DFT results

RbCrSe2O8 (space group P-3, trigonal); CHGNet 0.3.0 (machine-learned potential); lowest optical phonon at the zone centre (negative if imaginary) 49.78 cm⁻¹
Mg4Au3Ge (space group R-3m); rMS-RPBEl; volume 18.0 Å³ per atom